Crystal; Symmetry; System; Theory; Result
Cu2ZnSnSe4; I-42m; As substituting for Cu, 1 in 10; r2SCAN; "cell length a 5.766 angstrom; unit-cell edge length c 11.47 angstrom; average bond length at the dopant site (4 nearest neighbors) 2.629 angstrom; volumetric strain based on volume per atom 3.061 %"
(100) Au8Zn2Sn surface; C2/m, no. 12; t_film = 14.1 Å; r2SCAN; surface energy 0.90 J m-2